Calculated properties

r2SCAN molecular dynamics gives the recoil ejection of Ir from the surface of bare Ir(100) (kick along the outward normal to the Ir atom, which has 8 Ir-Ir bonds to the surface and is outermost, 1.18 nm² cell at 0 K, one trajectory after a recoil of 9.032 eV) a rise of the Ir (at 187.58 fs) of 3.51 Å and a rise of the Ir (at 247.58 fs) of 4.04 Å.